DFT results

When the point defect Cr_In in bixbyite In2O3 (charge +2, spin 1/2, on the In site with 6 O at a mean 2.19 Å, about C2 symmetry, nucleus: In with 5 O at 2.14 to 2.17 Å, 3.47 Å from the atom with the most spin, mean of 2 alike) is calculated with HSE06, the quadrupole coupling eQVzz/h of ¹¹⁵In is 253 MHz, the field-gradient asymmetry η is 0.34, the net spin on the atom (in its Voronoi cell) is 0.002 electrons, the net s spin on the atom (in its PAW sphere) is 0.002 electrons and the net p spin on the atom (in its PAW sphere) is 0.001 electrons.